adsorbate-free Au(111) surface, ordered monolayer of the amine C6H7N (R-NH2 → RNH2*, R = phenyl), areal density 4.58 nm⁻², 2-molecule supercell by r2SCAN+rVV10 on rev-vdW-DF2 geometries (remark: not checked against measurements; without the herringbone reconstruction) => surface work function prior to functionalisation 5.29 eV
In-Ga-O in the amorphous phase (In:Ga at. ratio 1:2), O atom (bonded to 1 In and 3 Ga; 3.73 Å from the defect) at an O vacancy (charge 0; the missing O was bonded to 3 In and 1 Ga; nearest metals Ga at 1.8 Å, In at 2.0 Å, In at 2.0 Å, In at 2.8 Å and In at 3.6 Å) by HSE06 on r2SCAN geometries (remark: such values missed their lab check; a learned potential made the glass) => ¹⁷O quadrupolar coupling constant C_Q -2.26 MHz
a 5-atom Re cluster on monolayer WS2, lowest form found, unreacted with the surface by rev-vdW-DF2 (remark: the same calculation in r2SCAN+rVV10 missed its lab check; the intact adatom is only metastable; rests on an intact structure that is metastable against reacting with the surface) => reaction energy for cluster(N) → cluster(N−1) + isolated adatom, all adsorbed 4.43 eV
Ca-Ti co-doped h-BN-like AlN (8.33% Ca, 8.33% Ti of cation sites), constrained to be planar, lattice-matched in plane to wurtzite (0001), biaxially strained by +1%, one SQS supercell (Al40Ca4Ti4N48) by DFT-r2SCAN (remark: not checked against measurements) => energy above the wurtzite film 304.6 meV per formula unit
gas-phase dissociative electron attachment e⁻ + Hf(iPr)(NMe2)3 → Hf(iPr)(NMe2)2⁻ + NMe2 by PBE0-D3(BJ)//ωB97X-D3(BJ) (remark: not checked against measurements) => thermochemical onset at 0 K 3.94 eV
Σ9 (221)[1-10] symmetric tilt GB in fcc Cu with substitutional Sb, 80-site bicrystal (narrowest width 5.1 Å, GBs 12 Å apart) with one Sb per 0.39 nm² of GB, stretched normal to the GB plane at 0 K with the lateral cell vectors frozen by DFT-r2SCAN (remark: not checked against measurements; usually a few % past an instability) => ideal tensile strength (maximum normal stress) 12.9 GPa
bond-breaking step (CH3)3CNH2* → CH3C(CH2)(CH3)NH2* + hydrogen adatom on molybdenum (110) with a preadsorbed (CH3)3CN density of 2.9 nm⁻², supercell area of 1.75 nm² by RPBE//rev-vdW-DF2 (remark: the reactant is unbound in this method, so this means little) => forward barrier Ea,fwd, referenced to the adsorbed reactant 1.22 eV
ferroelectric SrBi2Ta2O9, interstitial manganese by DFT-r2SCAN => dNN(Mn–O) at q = +7 1.60 Å, dNN(Mn–O) at q = +6 1.62 Å, dNN(Mn–O) at q = +5 1.67 Å, dNN(Mn–O) at q = +4 1.78 Å, dNN(Mn–O) at q = +3 1.87 Å, dNN(Mn–O) at q = +2 1.86 Å
GaP, mercury substitutional on gallium, charge 0, spin 1/2, about Cs symmetry, nucleus: P with 4 Ga at 2.36 Å, 7.84 Å from the atom with the most spin, mean of 2 alike by r2SCAN on HSE06 geometries (remark: probably depends on the cell's size; sensitive to the k-mesh; the isotropic part lacks core polarization) => isotropic ³¹P hyperfine coupling constant 12.9 MHz, dipolar ³¹P hyperfine coupling T (A∥ = A_iso + 2T) 8.73 MHz
amorphous Ga-Zn oxide (Ga:Zn = 2:1), O atom (bonded to 2 Ga and 1 Zn at 1.84 to 2.10 Å) (the lower in coupling of 2 such), defect-free, quenched sample 6 by r2SCAN with semicore states (remark: such values missed their lab check; a learned potential made the glass) => ¹⁷O quadrupolar coupling constant C_Q 4.02 MHz
Si-H oxidation of SiH(OH)2-H by H2O2(aq), oxidation by a one-step mechanism, 1 mol dm⁻³ etchant, 3 explicit water molecules added by PBE0-D3(BJ)/SMD//B3LYP-D4 (remark: this method missed its lab check; the change with temperature is unreliable) => log10 of the Eyring rate constant per bond (s⁻¹) at 80 °C and 1 M etchant -4.5
bare (111) face of Cu2O, F atom (bonded to C; one of 6 alike) of intact adsorbed hexafluoroacetylacetone (enol), surface coverage 0.81 nm⁻² by r2SCAN on r2SCAN+rVV10 geometries (remark: another termination may be more stable; the surface is metastable, as it has a lower form; includes a rearrangement of the slab; at best metastable, as a reacted form is lower) => net Bader charge of the fluorine atom in the ground state -0.69 e, range of initial-state F 1s core-level shifts among like atoms (max − min) 0.41 eV
Si, complex of a substitutional indium atom and interstitial nickel, charge 0, spin 1/2, about Cs symmetry, nucleus: Si with 4 Si at 2.34 to 2.36 Å, 4.51 Å from the atom with the most spin, mean of 2 alike by DD-PBE0 on HSE06 geometries => Voronoi spin population of the atom 0.023 electrons
corundum (Al2O3), complex of an yttrium substitutional on aluminum and a zinc substitutional on aluminum, charge +2, spin 3/2, about C1 symmetry, nucleus: O with 2 Al at 1.89 to 1.90 Å, 1 Zn at 2.05 Å and 1 Y at 2.12 Å, 2.61 Å from the atom with the most spin by DFT-HSE06 (remark: the ground state is unsure) => ¹⁷O A_iso -18.3 MHz, anisotropic part b of the ¹⁷O hyperfine interaction (A∥ = a_iso + 2b) -11.0 MHz, Voronoi spin population of the atom 0.218 electrons, PAW-sphere s spin population of the atom 0.008 electrons, site-projected net spin of p character (PAW sphere) 0.191 electrons
a bilayer of MoSiGeN4 (N-Ge-N-Mo-N-Si-N from the bottom) on WSi2N4 in AbBcBbA BaAcAaB stacking, sites lettered from the bottom, anions in capitals, strained to a common lattice by rev-vdW-DF2 with spin-orbit coupling (remark: not checked against measurements) => vacuum-aligned VBM at Γ (upper-side vacuum) -4.654 eV, fraction of the VBM state localized on layer 1 from the bottom 99 %, fraction of the VBM state localized on layer 2 from the bottom 1 %, E_CBM(K) − E_vac (top side) -3.957 eV, proportion of the conduction-band-edge state localised in layer 1 from the bottom 0.00 %, proportion of the conduction-band-edge state localised in layer 2 from the bottom 100 %
AlP (F-43m) with Se on 6.25% of the P sites (1.5×10²¹ cm⁻³), periodic array of neutral dopants, at the undoped r2SCAN lattice, no spin-orbit coupling by HSE06 on r2SCAN geometries (remark: not checked against measurements) => Fermi energy measured from the bottom of the conduction band for rigid filling of the undoped host bands with as many electrons 0.534 eV, g(EF) of the undoped host in the rigid-band model at equal electron concentration 5.2e+21 per eV per cm³